First-principles data

r2SCAN predicts that BaRuO4 in P21/c has a modulus of rigidity of 18 GPa and a Young's modulus (Y) of 49 GPa.